We ran ωB97M-V/SMD//B3LYP-D4 on the transition structure of the aqueous acid hydrolysis (H3O⁺) of W-O in the WO2(OH)-OWO2OH model cluster of WO3 (6 further explicit waters, etchant at 1 mol/L, hydrolysis; at this point: W-O breaks) and found that its WBI of the W–O bond to the leaving group is 0.05, its IAO net charge q(W) of the central atom is 2.10 e and its IAO partial charge of the leaving oxygen atom is -0.69 e. We ran ωB97M-V/SMD//B3LYP-D4 on the first transition state (TS1) in the aqueous reaction of Cl⁻ with WO2(OH)-OWO2OH (WO3 model cluster, W-O scission) (3 further explicit waters, etchant at 1 mol/L, a path on which the metal first binds the new group; at this point: W-Cl forms) and found that its WBI of the W–O bond to the leaving group is 0.95.